DFT results

Q: What does PBEsol give for Cu replacing Co in magnesium thallium cobalt fluoride MgTl₂CoF₆ [Fm3̄m] (substitution level 1/4)?
A: The DOS within ~0.4 eV of EF is 0.389 states/eV per atom and the largest single-site spin moment (m_max) is 2.712 Bohr magnetons.